Calculations on CdYNaN2 (space group P-4m2) with TPSS (remark: doubtful: it includes the strain energy of another functional's geometry) yield a formation energy per atom of -0.3 eV per atom.
With GGA-PBEsol, we obtain for ScYSi2O7 (space group C2/m) (C2-ordered, unlike-pair fraction 67%) a formation energy per atom of -3.3 eV per atom.
Calculations on ordered GeSe0.5S0.5 (space group P4/mmm) with PET-OMat-S (machine-learned potential) yield a formation energy per atom of -0.2 eV per atom.
With GGA-PBEsol, we obtain for GaIn6NAs6 (space group R3m) a formation energy per atom of 0.0 eV per atom.
With rSCAN, we obtain for PbSi5C5Sn (space group P3m1) (remark: doubtful: it includes the strain energy of another functional's geometry) a formation energy per atom of 0.2 eV per atom.
With GGA-PBEsol, we obtain for LaIr3GeSi (space group P6/mmm) a formation energy per atom of -0.8 eV per atom.
Calculations on CoMnAs4 (space group P2/m) with LAK (remark: doubtful: it includes the strain energy of another functional's geometry) yield a formation energy per atom of 0.1 eV per atom.
With PET-OMAD-S (machine-learned potential), we obtain for Al3P2N (space group Cmc21) a formation energy per atom of -0.8 eV per atom.
Calculations on PbGeS4 (space group Cmmm) with GGA-PBE yield a formation energy per atom of 0.1 eV per atom.
With MACE-MPA-0 (machine-learned potential), we obtain for ordered SrSnSe1.5Te1.5 (space group Cm) (remark: doubtful: it relaxed to a cell whose proportions differ from the given one's by over 8%) a formation energy per atom of -0.8 eV per atom.
Calculations on PbV6Ge (space group P-6m2) with optB86b-vdW (remark: doubtful: it includes the strain energy of another functional's geometry) yield a formation energy per atom of 0.1 eV per atom.
Calculations on Sn2PbBaO6 (space group Pmm2) with RPBE (remark: doubtful: it includes the strain energy of another functional's geometry) yield a formation energy per atom of -1.7 eV per atom.
With revPBE, we obtain for PbAg2O2 (space group C2/c) a formation energy per atom of -0.5 eV per atom.
With r²SCAN+rVV10, we obtain for ordered Sn0.5Si0.5O2 (space group I41md) (remark: doubtful: it includes the strain energy of another functional's geometry) a formation energy per atom of -2.4 eV per atom.
With GGA-PBE, we obtain for 4H-SiC a formation energy per atom of -0.3 eV per atom. Measurements on it find a formation enthalpy of -66.6 kJ/mol, or -0.345 eV/atom (4H).
With r²SCAN, we obtain for ordered Sn0.2Si0.3Ge0.5 (space group I-4m2) a formation energy per atom of 0.1 eV per atom.
Calculations on SrCdF4 (space group R-3m) with PET-MAD-S 1.6 (machine-learned potential) yield a formation energy per atom of -3.4 eV per atom.
With rev-vdW-DF2, we obtain for GeTe (space group P63/mmc) a formation energy per atom of 0.0 eV per atom. Measurements on GeTe (R3m) find a formation enthalpy of -33.5 kJ/mol.
Calculations on eta-Zn2Mg with GGA-PBE (remark: doubtful: it includes the strain energy of another functional's geometry) yield a formation energy per atom of -0.1 eV per atom. In the lab, it shows a formation enthalpy of -32.7 kJ/mol (Zn2Mg type (C14), 298 K).
With GGA-PBE, we obtain for RhCo3 (space group Pm-3m) a formation energy per atom of 0.1 eV per atom.
Calculations on Sr2TiRuS6 (space group I4/m) with PW91 yield a formation energy per atom of -1.4 eV per atom.
Calculations on RuHfSr2O6 (space group P4/mmm) with GGA-PBEsol (remark: doubtful) yield a formation energy per atom of -2.6 eV per atom.
Calculations on BiLi5O (space group F-43m) with GGA-PBE (remark: doubtful: it includes the strain energy of another functional's geometry) yield a formation energy per atom of -0.9 eV per atom.
With MACE-MPA-0 (machine-learned potential), we obtain for Cu3In5Al (space group P3m1) a formation energy per atom of 0.0 eV per atom.